{"formula": "Ge6Sb37Te57 glass", "xc": "r2SCAN+rVV10", "remark": "a learned potential made the glass", "harmonic heat capacity (500 K) [J/(g K)]": 0.202, "harmonic heat capacity (600 K) [J/(g K)]": 0.203}